Computed values

| Crystal | Symmetry | Functional | Mean Cs-site bond distance (CN = 9) [Å] |
|---|---|---|---|
| cesium gold bromide (CsAuBr3) | C2/m | PBE | 4.043 |